Task: estimate the r2SCAN+U result for Ti$_2$VO$_4$ (P4$_1$22).
Answer: magnetisation μ$_{0M}$ 0.00 T

Q: What does r2SCAN+U give for Gd3CuO6 (P-1)?
A: The magnetisation μ$_{0M}$ is 0.00 T and the energetic preference for ferromagnetism over the lowest-lying alternative ordering is -3 meV per magnetic atom.

Task: estimate the DFT-r2SCAN result for MnRhZn$_6$ (Fm$\bar{3}$m).
Answer: magnetisation μ$_{0M}$ 0.00 T and absolute spin polarisation at the Fermi level 0.00 %

Task: estimate the DFT-r2SCAN result for HoCoSn (Pnma) (remark: 4f moments left out).
Answer: magnetisation μ$_{0M}$ 0.00 T, absolute spin polarisation at the Fermi level 0.00 % and energetic preference for ferromagnetism over the lowest-lying alternative ordering -62 meV per magnetic atom